First-principles data

Compound & Case & Theory & Remark & Result \\
\hline
bare WC(0001), ending in W & ordered monolayer of the carboxylic acid C9H18O2 (R-COOH → RCOO* + ½ H2, R = octyl), 4.55 × 10¹⁴ molecules/cm², 1 per cell & BEEF-vdW on rev-vdW-DF2 geometries & this kind of calculation missed its lab check; such changes were mostly too negative; a carboxylate has bent over, and binds through its carbon too & work function change upon coating -0.49 eV \\
unpassivated (110) face of rutile-structured SnO2 & ordered monolayer of the carboxylic acid C12H24O2 (R-COOH → RCOO* + H*, R = undecyl, H* on a surface anion), 2.33 × 10¹⁴ molecules/cm², 1 per cell & r2SCAN+rVV10 on rev-vdW-DF2 geometries & this kind of calculation missed its lab check; sensitive to the slab's thickness; such changes were mostly too negative & work function change upon coating (vacuum level shift, no band bending) -2.05 eV \\
bare Ta(110) & ordered monolayer of the thiol C6HF5S (R-SH → RS* + ½ H2, R = pentafluorophenyl), 3.72 molecules per nm², 2 per cell & BEEF-vdW on rev-vdW-DF2 geometries & this kind of calculation missed its lab check; such changes were mostly too negative; a packing with broken molecules is lower, so the layer may not last & work function change upon coating -0.17 eV \\
bare monoclinic ZrO2(-111) & ordered monolayer of the carboxylic acid C7HF5O2 (R-COOH → RCOO* + H*, R = pentafluorophenyl, H* on a surface anion), 2.25 molecules per nm², 1 per cell & BEEF-vdW on rev-vdW-DF2 geometries & this kind of calculation missed its lab check; such changes were mostly too negative & work function change upon coating (vacuum level shift, no band bending) -0.29 eV \\
hydroxylated α-Al2O3(1-102) (terminal OH: 4.1 per nm², bridging OH: 4.1 per nm²) & ordered monolayer of the aminosilane C14H16F17NSi (O-H* + R-SiMe2(NMe2) → O-SiMe2R* + HNMe2, R = 1H,1H,2H,2H-perfluorodecyl), 2.05 × 10¹⁴ molecules/cm², 1 per cell & optB88-vdW on rev-vdW-DF2 geometries & this kind of calculation missed its lab check; such changes were mostly too negative & work function change upon coating (vacuum level shift, no band bending) 0.51 eV \\
adsorbate-free anatase TiO2(101) & ordered monolayer of the thiol C7H8S (R-SH → RS* + H*, R = benzyl, H* on a surface anion), 3.45 × 10¹⁴ molecules/cm², 2 per cell & rev-vdW-DF2 & this kind of calculation missed its lab check; such changes were mostly too negative; protons moved, so the layer isn't quite the equation's product & work function change upon coating (vacuum level shift, no band bending) -1.49 eV \\